RbNaOs2O8 (C2/m) by HSE => calculated band gap E_g 1.54 eV
HfTiMn2 (P4/mmm) by r²SCAN => volume-normalized absorption cross section of a small nanosphere in water (400–700 nm) 17 μm²/μm³, volume-normalized absorption cross section of a small nanosphere in water (700–1350 nm) 8.6 μm²/μm³
Ba3Hf2ZrO9 (P-3m1) by r²SCAN => elastic constant C11 306 GPa, elastic constant C12 95.3 GPa, elastic constant C13 104 GPa, elastic constant C33 297 GPa, elastic constant C44 114 GPa, elastic constant C14 -12.7 GPa
CaNbVIr2 (I-4m2) by r²SCAN => minimum Nb–Ir interatomic distance 2.52 angstrom, minimum V–Ir interatomic distance 2.52 angstrom, minimum Ca–Ir interatomic distance 3.33 angstrom